Simulation summary

HfZrS2Se2 in Cm, #8 by HSE06+D3 -> lattice parameter a 13.88 Å, b-axis length 3.699 Å, lattice parameter c 12.79 Å, volumetric mass density 5.567 g cm⁻³, mean nearest-neighbour distance 2.578 Å, conventional-cell β 116.7 deg
Cs2Li2TiTe4 in P2, #3 by DFT (PBEsol) -> lattice parameter a 6.624 Å, b-axis length 6.599 Å, lattice parameter c 8.005 Å, volumetric mass density 4.368 g cm⁻³, mean nearest-neighbour distance 2.920 Å, mean Li–neighbor distance (4 nearest neighbors) 2.768 Å
TaWSSe3 in P-3m1, #164, P(Se) defect (site 2 of 3), substituted fraction x = 1/18 by r2SCAN+D3(BJ) -> lattice parameter a 3.336 Å, lattice parameter c 25.67 Å, ⟨d⟩ from the doped site to its 3 NNs 2.425 Å, per-atom volume change ΔV/V0 -0.240 %
LiBa2GaS4 in P2_1/m, #11, O(S) defect (site 1 of 3), substituted fraction x = 1/16 by hybrid DFT (HSE06) -> lattice parameter a 7.135 Å, b-axis length 7.003 Å, lattice parameter c 8.261 Å, ⟨d⟩ from the doped site to its 2 NNs 1.834 Å, per-atom volume change ΔV/V0 -0.732 %